{"formula": "zirconium titanium nitride (ZrTi2N3)", "sg": "P-3m1, #164", "case": "phosphorus substitutional on nitrogen (site 2 of 4), substituted fraction x = 1/24", "xc": "r2SCAN+D3(BJ)-ATM", "electronic DOS in a window of about ±0.4 eV centered on the Fermi energy [states/eV per atom]": 0.382}
{"formula": "magnesium zirconium niobium nitride (Mg4ZrNb3N8)", "sg": "R-3m, #166", "case": "lead substitutional on niobium, substituted fraction x = 1/6", "xc": "SG4", "electronic DOS in a window of about ±0.4 eV centered on the Fermi energy [states/eV per atom]": 0.280}
{"formula": "intermetallic Sr5Pd2In", "sg": "Fmmm, #69", "case": "lanthanum substitutional on strontium (3-fold site), substituted fraction x = 1/20", "xc": "N12", "electronic DOS in a window of about ±0.4 eV centered on the Fermi energy [states/eV per atom]": 0.659}
{"formula": "intermetallic Co2PtNi2Al5", "sg": "P4mm, #99", "case": "neutral aluminum vacancy (next to 4 Co and 4 Ni), 40-atom host supercell", "xc": "r2SCAN meta-GGA", "electronic DOS in a window of about ±0.4 eV centered on the Fermi energy [states/eV per atom]": 0.415}
{"formula": "intermetallic Ca5InGa2", "sg": "I4/mcm, #140", "case": "zinc substitutional on gallium, doped with 25% zinc", "xc": "DFT (PBEsol)", "electronic DOS in a window of about ±0.4 eV centered on the Fermi energy [states/eV per atom]": 0.873}
{"formula": "intermetallic NbMo4Pt2Cu", "sg": "P-4m2, #115", "xc": "AM05", "electronic DOS in a window of about ±0.4 eV centered on the Fermi energy [states/eV per atom]": 0.773}
{"formula": "BaIr2Ga9", "sg": "P6/mmm", "case": "neutral Ba-on-Ir antisite, 24-atom cell", "xc": "vdW-DF", "electronic DOS in a window of about ±0.4 eV centered on the Fermi energy [states/eV per atom]": 0.392}
{"formula": "intermetallic Y2IrPd3Ga4", "sg": "P-4m2, #115", "xc": "optB88-vdW", "electronic DOS in a window of about ±0.4 eV centered on the Fermi energy [states/eV per atom]": 0.550}
{"formula": "GaTi2C MAX phase", "case": "selenium substitutional on carbon, substituted fraction x = 1/8", "xc": "DFT (PBEsol)", "electronic DOS in a window of about ±0.4 eV centered on the Fermi energy [states/eV per atom]": 0.425}
{"formula": "titanium iridium germanide (Ti3Ir2Ge3)", "sg": "P-62m, #189", "case": "silicon substitutional on germanium, substituted fraction x = 1/9", "xc": "HSE12s", "electronic DOS in a window of about ±0.4 eV centered on the Fermi energy [states/eV per atom]": 0.477}
{"formula": "indium tin bismuth antimonide (In2Sn2BiSb)", "sg": "P-4m2, #115", "xc": "WC", "remark": "doubtful", "electronic DOS in a window of about ±0.4 eV centered on the Fermi energy [states/eV per atom]": 0.319}
{"formula": "protactinium phosphide (PaP2)", "sg": "P4/nmm, #129", "case": "neutral phosphorus vacancy (5-fold site), 24-atom host supercell", "xc": "r2SCAN meta-GGA", "electronic DOS in a window of about ±0.4 eV centered on the Fermi energy [states/eV per atom]": 0.945}
{"formula": "intermetallic PdCuAl2", "sg": "P4/mmm, #123", "case": "platinum substitutional on copper, substituted fraction x = 1/8", "xc": "r2SCAN meta-GGA", "electronic DOS in a window of about ±0.4 eV centered on the Fermi energy [states/eV per atom]": 0.206}
{"formula": "Mo3TiS7Se", "sg": "Pm, #6", "case": "neutral sulfur vacancy (site 4 of 7), 24-atom host supercell", "xc": "GFN1-xTB (tight binding)", "remark": "doubtful: it relaxed to a cell whose proportions differ from the given one's by over 8%", "electronic DOS in a window of about ±0.4 eV centered on the Fermi energy [states/eV per atom]": 0.516}
{"formula": "Sr5MgZn2", "sg": "Fmmm", "case": "neutral Zn-on-Mg antisite, 32-atom cell", "xc": "r2SCAN+SOC", "electronic DOS in a window of about ±0.4 eV centered on the Fermi energy [states/eV per atom]": 1.065}
{"formula": "ScHfPtPd", "sg": "F-43m", "case": "neutral Pd vacancy, 32-atom cell", "xc": "MVS", "electronic DOS in a window of about ±0.4 eV centered on the Fermi energy [states/eV per atom]": 0.801}
{"formula": "intermetallic ScCoAl5", "sg": "P4/mmm, #123", "case": "iron substitutional on cobalt, substituted fraction x = 1/4", "xc": "TM", "electronic DOS in a window of about ±0.4 eV centered on the Fermi energy [states/eV per atom]": 0.359}
{"formula": "intermetallic ZrIr2Cu", "sg": "P4/mmm, #123", "xc": "HISS", "electronic DOS in a window of about ±0.4 eV centered on the Fermi energy [states/eV per atom]": 0.548}
{"formula": "MoTaS3Se", "sg": "P3m1, #156", "case": "bismuth substitutional on selenium (next to 3 Ta), substituted fraction x = 1/6", "xc": "HISS", "electronic DOS in a window of about ±0.4 eV centered on the Fermi energy [states/eV per atom]": 0.255}
{"formula": "FeIrO4", "sg": "I41md", "case": "neutral Ir vacancy, 24-atom cell", "xc": "DFT-LDA", "electronic DOS in a window of about ±0.4 eV centered on the Fermi energy [states/eV per atom]": 0.603, "degree of spin polarisation around EF [%]": 7.34, "total spin moment ms of the cell [Bohr magnetons]": 0.841, "max. atomic spin moment ms [Bohr magnetons]": 1.480}
{"formula": "barium palladium rhodium germanide (BaPdRhGe2)", "sg": "I-4m2, #119", "case": "neutral germanium-on-rhodium antisite defect, 25-atom host supercell", "xc": "DFT (PBEsol)", "electronic DOS in a window of about ±0.4 eV centered on the Fermi energy [states/eV per atom]": 0.527}
{"formula": "intermetallic ScPdAg", "sg": "I4mm, #107", "xc": "HSE06 hybrid DFT", "electronic DOS in a window of about ±0.4 eV centered on the Fermi energy [states/eV per atom]": 0.446}
{"formula": "Ta", "sg": "P63/mmc", "case": "Ti substituting for Ta (16-fold site), 1 in 36", "xc": "DFT (PBEsol)", "electronic DOS in a window of about ±0.4 eV centered on the Fermi energy [states/eV per atom]": 0.807}
{"formula": "intermetallic Mg4La2PtAg", "sg": "Amm2, #38", "xc": "MS2", "electronic DOS in a window of about ±0.4 eV centered on the Fermi energy [states/eV per atom]": 0.607}
{"formula": "intermetallic La2Ni2Sn", "sg": "P4/mbm, #127", "case": "neutral nickel vacancy, 30-atom host supercell", "xc": "HSE06 hybrid DFT", "electronic DOS in a window of about ±0.4 eV centered on the Fermi energy [states/eV per atom]": 0.530}
{"formula": "Sn3Ge2", "sg": "I-4m2", "case": "neutral Sn interstitial, 30-atom cell", "xc": "DFT (PBEsol)", "electronic DOS in a window of about ±0.4 eV centered on the Fermi energy [states/eV per atom]": 0.179}
{"formula": "K2NbRuO6", "sg": "Fm-3m", "case": "neutral O vacancy, 30-atom cell", "xc": "r2SCAN+rVV10", "electronic DOS in a window of about ±0.4 eV centered on the Fermi energy [states/eV per atom]": 0.462}
{"formula": "intermetallic Ir2Ni8Zn", "sg": "C2/m, #12", "xc": "HSE06 hybrid DFT", "electronic DOS in a window of about ±0.4 eV centered on the Fermi energy [states/eV per atom]": 0.760}
{"formula": "Hf2Ge", "sg": "I4/mcm", "xc": "HSE06 hybrid DFT", "electronic DOS in a window of about ±0.4 eV centered on the Fermi energy [states/eV per atom]": 0.294}
{"formula": "NbMoCr4", "sg": "F-43m", "xc": "DFT (PBEsol)", "electronic DOS in a window of about ±0.4 eV centered on the Fermi energy [states/eV per atom]": 1.287}
{"formula": "intermetallic Ba2Pt5Au5", "sg": "Pmmm, #47", "case": "calcium substitutional on barium (next to 6 Au and 12 Pt), substituted fraction x = 1/4", "xc": "r2SCAN+SOC", "electronic DOS in a window of about ±0.4 eV centered on the Fermi energy [states/eV per atom]": 0.462}
{"formula": "Zr3IrNi2Zn3", "sg": "P-62m", "case": "Mn substituting for Ni, 1 in 6", "xc": "r2SCAN meta-GGA", "electronic DOS in a window of about ±0.4 eV centered on the Fermi energy [states/eV per atom]": 0.711}